According to SCAN, Ge₂VSbTe₅ (space group P3m1) has a density of electronic states g(E) within roughly 0.2 eV on either side of the Fermi level of 0.377 states/eV per atom, a spin polarization near the Fermi level of 80.16 % and a largest on-site spin moment of 2.361 μ_B.
According to DFT (PBEsol), LiNbO3-type MgTiO3 (space group R3c) has a min. optical phonon freq. at Γ (imag. as negative) of 239.4 1/cm.
At the DFT (PBE) level, zinc-blende AlP (space group F-43m) (+0.8% biaxial strain in the (111) plane) shows a volume of 21.1 Å3/atom.
According to DFT (PBE), Pd2RuIrGe2 (space group P-6m2) (remark: doubtful: it includes the strain energy of another functional's geometry) has a ΔH_f of -0.17 eV per atom.
At the DFT (PBE) level, HfZrRuN3 (space group P-3m1) (on the lattice of HfZrNbN3) shows a ⟨d_NN⟩ of 2.208 Å and a mean bond length between the Ru site and its 6 nearest neighbours of 2.179 Å.
According to DFT (PBE), TiTaAl₆ (space group Cmmm) has a volume of 16.0 Å3/atom.
According to hybrid DFT (HSE06), LaTiBiO₆ (space group P312) has a calculated minimum direct band gap of 3.079 eV.
At the rigid-ion Morse (force field) level, CaSrSn₂O₆ (space group P4/mmm) shows a min. optical phonon freq. at Γ (imag. as negative) of -36.21 1/cm.
According to DFT (PBE), Hg₆S₂Se₃Te (space group P3m1) has a volume of 30.8 Å3/atom.
According to MACE-MPA-0 (machine-learned potential), titanium monoarsenide (TiAs) (space group P6₃/mmc) has a volume of 17.6 Å3/atom.
According to hybrid DFT (HSE06), Mg₂TiSiO₆ (space group R-3) (R-3 site ordering, fraction of unlike pairs = 100%) (remark: doubtful: it includes the strain energy of another functional's geometry) has an energy relative to the ordered R3 structure of 9.057 meV atom⁻¹.
At the EAM (force field) level, CoCu (space group Cmmm) shows a Voigt–Reuss–Hill shear modulus of 61.16 GPa, an isotropic Young's modulus in the Voigt–Reuss–Hill (VRH) scheme of 160.1 GPa, a Poisson's ratio (Voigt–Reuss–Hill average) of 0.309, a polycrystalline P-wave velocity of 4.989 km/s, a speed of sound (shear waves, polycrystal) of 2.624 km/s and an elastic Debye temperature θ_D of 387.6 K.